DFT results

When the reaction Al(EtCp)(CH3)* → Al(EtCp)* + CH3* on Al/Co-terminated CoAl(110) is calculated with harmonic transition-state theory on r2SCAN+rVV10//rev-vdW-DF2 (remark: the same calculation in rev-vdW-DF2 missed its lab check on barriers; a much lower path may exist; the slab's lower magnetic state isn't used), the log10 of the forward rate constant in s⁻¹ (200 °C) is -4.5, the log10 of the forward rate constant in s⁻¹ (300 °C) is -1.7, the log10 of the forward rate constant in s⁻¹ (400 °C) is 0.2 and the log10 of the backward rate constant in s⁻¹ (300 °C, per site at unit coverages) is -0.2.
When c-[CCHCH(O)CHCH]* + O* → c-[CCCH(O)CHCH]* + OH* on Mo(321) is calculated with harmonic transition-state theory on r2SCAN+rVV10//rev-vdW-DF2 (remark: the same calculation in rev-vdW-DF2 missed its lab check on barriers), the log10 of the forward rate constant in s⁻¹ (200 °C, per site at unit coverages) is -2.9, the log10 of the forward rate constant in s⁻¹ (300 °C, per site at unit coverages) is 0.0, the log10 of the forward rate constant in s⁻¹ (400 °C, per site at unit coverages) is 2.0 and the log10 of the backward rate constant in s⁻¹ (300 °C, per site at unit coverages) is -1.2.
When CH3C(CH)C(CH2)CH2(a) → CH3C(C)C(CH2)CH2(a) + H(a) on the Al-terminated (100) face of RuAl is calculated with harmonic transition-state theory on RPBE//rev-vdW-DF2, the log10 of the forward rate constant in s⁻¹ (200 °C) is -4.8, the log10 of the forward rate constant in s⁻¹ (300 °C) is -1.8, the log10 of the forward rate constant in s⁻¹ (400 °C) is 0.4 and the log10 of the backward rate constant in s⁻¹ (300 °C, per site at unit coverages) is 8.0.
When the reaction SiHI3* → SiI3* + H* on Si-terminated NiSi2(111) is calculated with harmonic transition-state theory on RPBE//rev-vdW-DF2 (remark: the reactant is unbound in this method, so this means little), the log10 of the forward rate constant in s⁻¹ (200 °C) is 10.3, the log10 of the forward rate constant in s⁻¹ (300 °C) is 10.8 and the log10 of the forward rate constant in s⁻¹ (400 °C) is 11.1.
When the H-transfer step from adsorbed CH2CHCHCH2 to the Ru(10-15) surface, CH2CHCHCH2* → CH2CHCCH2* + H* is calculated with harmonic transition-state theory on rev-vdW-DF2 (remark: this method missed its lab check on barriers), the log10 of the forward rate constant in s⁻¹ (200 °C) is 4.8, the log10 of the forward rate constant in s⁻¹ (300 °C) is 6.2, the log10 of the forward rate constant in s⁻¹ (400 °C) is 7.2, the log10 of the backward rate constant in s⁻¹ (300 °C, per site at unit coverages) is 7.5 and the log10 of the reaction probability per collision from the gas (300 °C) is 0.0.
When the reaction Ni(CH2CHCH)* → Ni* + CH2CHCH* on Al/Ni-terminated NiAl(110) is calculated with harmonic transition-state theory on r2SCAN+rVV10//rev-vdW-DF2 (remark: the same calculation in rev-vdW-DF2 missed its lab check on barriers), the log10 of the forward rate constant in s⁻¹ (200 °C) is 2.0, the log10 of the forward rate constant in s⁻¹ (300 °C) is 3.9, the log10 of the forward rate constant in s⁻¹ (400 °C) is 5.3 and the log10 of the backward rate constant in s⁻¹ (300 °C, per site at unit coverages) is 9.0.
When the reaction cyclo[CCCHCHCH]* → CHCHCHCC* on Ni/Si-terminated NiSi(111) precovered with 13.0 Si per nm² (lateral cell area: 1.16 nm²) is calculated with harmonic transition-state theory on optB88-vdW//rev-vdW-DF2 (remark: the same calculation in rev-vdW-DF2 missed its lab check on clean surfaces' barriers; the surface itself rearranges), the log10 of the forward rate constant in s⁻¹ (200 °C) is -8.2, the log10 of the forward rate constant in s⁻¹ (300 °C) is -4.5, the log10 of the forward rate constant in s⁻¹ (400 °C) is -1.9 and the log10 of the backward rate constant in s⁻¹ (300 °C) is 4.0.
When the reaction Ta(CH3CH(CH2)CH3)F4* → TaF4* + CH3CH(CH2)CH3* on Al-terminated Al3Ta(110) is calculated with harmonic transition-state theory on rev-vdW-DF2 (remark: this method missed its lab check on barriers; the barrier may be too low, as DFT didn't follow the whole path), the log10 of the forward rate constant in s⁻¹ (200 °C) is 7.5, the log10 of the forward rate constant in s⁻¹ (300 °C) is 8.5, the log10 of the forward rate constant in s⁻¹ (400 °C) is 9.1 and the log10 of the backward rate constant in s⁻¹ (300 °C, per site at unit coverages) is 5.4.
We ran harmonic transition-state theory on RPBE//rev-vdW-DF2 on splitting of chemisorbed Al(C2H5)2I into adsorbed Al(C2H5)2 and an iodine adatom on Al-terminated θ-CuAl2(001) and found that its log10 of the forward rate constant in s⁻¹ (200 °C) is 9.7, its log10 of the forward rate constant in s⁻¹ (300 °C) is 10.3, its log10 of the forward rate constant in s⁻¹ (400 °C) is 10.7, its log10 of the backward rate constant in s⁻¹ (300 °C, per site at unit coverages) is 13.1 and its log10 of the reaction probability per collision from the gas (300 °C) is -2.9.
We ran harmonic transition-state theory on rev-vdW-DF2 on the elementary step SiCl3N(C(CH3)(NCH(CH3)2))(CH(CH3)2)* → SiCl2N(C(CH3)(NCH(CH3)2))(CH(CH3)2)* + Cl* over CoSi2(111) with Si termination (remark: this method missed its lab check on barriers; a lower, chelated state may have been missed) and found that its log10 of the forward rate constant in s⁻¹ (200 °C) is 0.7, its log10 of the forward rate constant in s⁻¹ (300 °C) is 2.7 and its log10 of the forward rate constant in s⁻¹ (400 °C) is 4.2.
We ran harmonic transition-state theory on r2SCAN+rVV10//rev-vdW-DF2 on decomposition of adsorbed CCN to adsorbed CN and adsorbed atomic carbon on the Rh(211) surface (remark: the same calculation in rev-vdW-DF2 missed its lab check on barriers; the slab's lower magnetic state isn't used) and found that its log10 of the forward rate constant in s⁻¹ (200 °C) is 5.6, its log10 of the forward rate constant in s⁻¹ (300 °C) is 6.8, its log10 of the forward rate constant in s⁻¹ (400 °C) is 7.7 and its log10 of the backward rate constant in s⁻¹ (300 °C, per site at unit coverages) is -4.4.
When the dissociation of adsorbed SiH2F into adsorbed SiH2 and F on the Co/Si-terminated CoSi(100) surface is calculated with harmonic transition-state theory on RPBE//rev-vdW-DF2, the log10 of the forward rate constant in s⁻¹ (200 °C) is 6.8, the log10 of the forward rate constant in s⁻¹ (300 °C) is 7.8, the log10 of the forward rate constant in s⁻¹ (400 °C) is 8.5 and the log10 of the backward rate constant in s⁻¹ (300 °C, per site at unit coverages) is 10.4.
We ran harmonic transition-state theory on optB88-vdW//rev-vdW-DF2 on *CH3N(C)CH2CNCH + *O → *CH3N(C)CH2CNC + *OH on Ni(111) (remark: the same calculation in rev-vdW-DF2 missed its lab check on barriers) and found that its log10 of the forward rate constant in s⁻¹ (200 °C, per site at unit coverages) is 0.6, its log10 of the forward rate constant in s⁻¹ (300 °C, per site at unit coverages) is 2.8, its log10 of the forward rate constant in s⁻¹ (400 °C, per site at unit coverages) is 4.4 and its log10 of the backward rate constant in s⁻¹ (300 °C, per site at unit coverages) is 2.8.
When the reaction CH3N(C)CH* → CH3NC* + CH* on Co(0001) is calculated with harmonic transition-state theory on rev-vdW-DF2 (remark: this method missed its lab check on barriers), the log10 of the forward rate constant in s⁻¹ (200 °C) is 9.1, the log10 of the forward rate constant in s⁻¹ (300 °C) is 9.9, the log10 of the forward rate constant in s⁻¹ (400 °C) is 10.4 and the log10 of the backward rate constant in s⁻¹ (300 °C, per site at unit coverages) is 3.0.
When the O-transfer step from adsorbed IrO2 to the Ir(211) surface, IrO2* → IrO* + O* is calculated with harmonic transition-state theory on RPBE//rev-vdW-DF2, the log10 of the forward rate constant in s⁻¹ (200 °C) is 12.0, the log10 of the forward rate constant in s⁻¹ (300 °C) is 12.2, the log10 of the forward rate constant in s⁻¹ (400 °C) is 12.4 and the log10 of the backward rate constant in s⁻¹ (300 °C, per site at unit coverages) is 1.2.
We ran harmonic transition-state theory on rev-vdW-DF2 on the reaction RhCl(CO)2* → Rh(CO)2* + Cl* on Si-terminated MnP-type RhSi(011) (axes b < a < c) (remark: this method missed its lab check on barriers; it probably has a faster way to split) and found that its log10 of the forward rate constant in s⁻¹ (200 °C) is 11.2, its log10 of the forward rate constant in s⁻¹ (300 °C) is 11.5, its log10 of the forward rate constant in s⁻¹ (400 °C) is 11.7, its log10 of the backward rate constant in s⁻¹ (300 °C, per site at unit coverages) is 5.1 and its log10 of the reaction probability per collision from the gas (300 °C) is 0.0.
We ran harmonic transition-state theory on rev-vdW-DF2 on the reaction Al(CH3)BrCl* → Al(CH3)Br* + Cl* on Al-terminated γ-TiAl(110) (remark: this method missed its lab check on barriers) and found that its log10 of the forward rate constant in s⁻¹ (200 °C) is 10.6, its log10 of the forward rate constant in s⁻¹ (300 °C) is 11.0, its log10 of the forward rate constant in s⁻¹ (400 °C) is 11.2, its log10 of the backward rate constant in s⁻¹ (300 °C, per site at unit coverages) is 12.1 and its log10 of the reaction probability per collision from the gas (300 °C) is 0.0.
We ran harmonic transition-state theory on rev-vdW-DF2 on the decomposition of adsorbed Mo((CH3)3CN)(NH3) to adsorbed Mo(NH3) and (CH3)3CN on the (001) surface of β-Mo2N terminated by molybdenum and nitrogen (remark: this method missed its lab check on barriers; the program warned about an electronic state; the barrier may be too low, as DFT didn't follow the whole path) and found that its log10 of the forward rate constant in s⁻¹ (200 °C) is 3.5, its log10 of the forward rate constant in s⁻¹ (300 °C) is 5.3, its log10 of the forward rate constant in s⁻¹ (400 °C) is 6.6 and its log10 of the backward rate constant in s⁻¹ (300 °C, per site at unit coverages) is 5.2.
We ran harmonic transition-state theory on r2SCAN+rVV10//rev-vdW-DF2 on Zn(C2H5)(acac)(ads) → Zn(C2H5)(ads) + acac(ads) on Cu(111) (acac: acetylacetonate) (remark: the same calculation in rev-vdW-DF2 missed its lab check on barriers) and found that its log10 of the forward rate constant in s⁻¹ (200 °C) is 9.6, its log10 of the forward rate constant in s⁻¹ (300 °C) is 10.2, its log10 of the forward rate constant in s⁻¹ (400 °C) is 10.6, its log10 of the backward rate constant in s⁻¹ (300 °C, per site at unit coverages) is 11.7 and its log10 of the reaction probability per collision from the gas (300 °C) is 0.0.
We ran harmonic transition-state theory on optB88-vdW//rev-vdW-DF2 on the elementary step Al(N(CH3)2)2* + TiBr4* → Al(N(CH3)2)2Br* + TiBr3* over Al3Ti(110) with Al termination (remark: the same calculation in rev-vdW-DF2 missed its lab check on barriers; the program warned about an electronic state) and found that its log10 of the forward rate constant in s⁻¹ (200 °C, per site at unit coverages) is 8.3, its log10 of the forward rate constant in s⁻¹ (300 °C, per site at unit coverages) is 9.0, its log10 of the forward rate constant in s⁻¹ (400 °C, per site at unit coverages) is 9.5 and its log10 of the backward rate constant in s⁻¹ (300 °C, per site at unit coverages) is 8.2.
When Cl loss from SiBrCl* to give SiBr* and Cl* on the Si-terminated (210) facet of HfSi (axis convention b < c < a) is calculated with harmonic transition-state theory on optB88-vdW//rev-vdW-DF2 (remark: the same calculation in rev-vdW-DF2 missed its lab check on barriers), the log10 of the forward rate constant in s⁻¹ (200 °C) is 12.1, the log10 of the forward rate constant in s⁻¹ (300 °C) is 12.2, the log10 of the forward rate constant in s⁻¹ (400 °C) is 12.3 and the log10 of the backward rate constant in s⁻¹ (300 °C, per site at unit coverages) is 9.1.
When the reaction Ru(dmbd)* → Ru(CH3C(CH2)C(CH2)CH2)* + H* on Ru/Si-terminated CsCl-type RuSi(110) (dmbd: 2,3-dimethylbutadiene) is calculated with harmonic transition-state theory on r2SCAN+rVV10//rev-vdW-DF2 (remark: the same calculation in rev-vdW-DF2 missed its lab check on barriers; the barrier may be too low, as DFT didn't follow the whole path), the log10 of the forward rate constant in s⁻¹ (200 °C) is 2.7, the log10 of the forward rate constant in s⁻¹ (300 °C) is 4.5, the log10 of the forward rate constant in s⁻¹ (400 °C) is 5.7 and the log10 of the backward rate constant in s⁻¹ (300 °C, per site at unit coverages) is 8.1.
When the reaction Al(N(CH3)2)2F* → Al(N(CH3)2)2* + F* on Al/Ir-terminated IrAl(110) is calculated with harmonic transition-state theory on optB88-vdW//rev-vdW-DF2 (remark: the same calculation in rev-vdW-DF2 missed its lab check on barriers), the log10 of the forward rate constant in s⁻¹ (200 °C) is 2.0, the log10 of the forward rate constant in s⁻¹ (300 °C) is 4.0, the log10 of the forward rate constant in s⁻¹ (400 °C) is 5.5, the log10 of the backward rate constant in s⁻¹ (300 °C, per site at unit coverages) is 10.7 and the log10 of the reaction probability per collision from the gas (300 °C) is 0.0.
We ran harmonic transition-state theory on optB88-vdW//rev-vdW-DF2 on the Ti(NH2)Br3* fragmentation step giving TiBr3* + NH2* on a TiN(100) slab with an N/Ti mixed termination (remark: the same calculation in rev-vdW-DF2 missed its lab check on barriers) and found that its log10 of the forward rate constant in s⁻¹ (200 °C) is -4.1, its log10 of the forward rate constant in s⁻¹ (300 °C) is -0.9, its log10 of the forward rate constant in s⁻¹ (400 °C) is 1.3 and its log10 of the backward rate constant in s⁻¹ (300 °C, per site at unit coverages) is 10.9.
We ran harmonic transition-state theory on rev-vdW-DF2 on PtCl2(CO)2* + SiCl3* → PtCl(CO)2* + SiCl4* on the Si-terminated PtSi(011) surface (b < a < c) (remark: this method missed its lab check on barriers; a pose with a barely broken bond is lower; further bonds break past the saddle) and found that its log10 of the forward rate constant in s⁻¹ (200 °C, per site at unit coverages) is 7.6, its log10 of the forward rate constant in s⁻¹ (300 °C, per site at unit coverages) is 8.4 and its log10 of the forward rate constant in s⁻¹ (400 °C, per site at unit coverages) is 9.0.
We ran harmonic transition-state theory on rev-vdW-DF2 on SiBr3I* → SiBr2I* + Br* on the Si-terminated tetragonal MoSi2(112) surface (remark: this method missed its lab check on barriers; an adsorbate has partly split) and found that its log10 of the forward rate constant in s⁻¹ (200 °C) is 10.9, its log10 of the forward rate constant in s⁻¹ (300 °C) is 11.1 and its log10 of the forward rate constant in s⁻¹ (400 °C) is 11.3.
When the reaction Al(N(CH3)2)3I* → Al(N(CH3)2)3* + I* on Al/Sc-terminated Al3Sc(111) is calculated with harmonic transition-state theory on RPBE//rev-vdW-DF2, the log10 of the forward rate constant in s⁻¹ (200 °C) is 13.0, the log10 of the forward rate constant in s⁻¹ (300 °C) is 13.1, the log10 of the forward rate constant in s⁻¹ (400 °C) is 13.1 and the log10 of the backward rate constant in s⁻¹ (300 °C, per site at unit coverages) is 4.3.
When the reaction Hf(NH2)Br* → Hf(HBr)(NH)* on Hf/N-terminated HfN(100) is calculated with harmonic transition-state theory on r2SCAN+rVV10//rev-vdW-DF2 (remark: the same calculation in rev-vdW-DF2 missed its lab check on barriers; the program warned about an electronic state; probably too high; only an estimate, as no saddle converged), the log10 of the forward rate constant in s⁻¹ (200 °C) is -17.5, the log10 of the forward rate constant in s⁻¹ (300 °C) is -11.8 and the log10 of the forward rate constant in s⁻¹ (400 °C) is -7.9.
When SiH3SiH* decomposition to SiH3* + SiH* on an Ni-terminated δ-Ni2Si(100) slab with axes labelled so that b < a < c is calculated with harmonic transition-state theory on RPBE//rev-vdW-DF2, the log10 of the forward rate constant in s⁻¹ (200 °C) is 9.7, the log10 of the forward rate constant in s⁻¹ (300 °C) is 10.2, the log10 of the forward rate constant in s⁻¹ (400 °C) is 10.5 and the log10 of the backward rate constant in s⁻¹ (300 °C, per site at unit coverages) is 7.0.
We ran harmonic transition-state theory on rev-vdW-DF2 on the AlO(a) → Al(a) + O(a) dissociation step on the W(110) facet (remark: this method missed its lab check on barriers) and found that its log10 of the forward rate constant in s⁻¹ (200 °C) is 11.9, its log10 of the forward rate constant in s⁻¹ (300 °C) is 12.0, its log10 of the forward rate constant in s⁻¹ (400 °C) is 12.1 and its log10 of the backward rate constant in s⁻¹ (300 °C, per site at unit coverages) is 8.7.